{"formula": "p(2×2) asymmetric-dimer reconstruction of clean Si(100)", "case": "surface Si atom (bonded to 3 Si, and to I of the adsorbate; 0.4 Å below the adsorbate-free surface's top heavy atom; one of 3 alike) beside intact adsorbed TiI4, surface coverage 0.85 nm⁻²", "xc": "r2SCAN on r2SCAN+rVV10 geometries", "remark": "at best metastable, as a reacted form is lower; less sure, as electrons probably drifted into a level that the hole pulls down", "Bader charge on core-ionised Si, counting the hole's positive charge [e]": -0.97}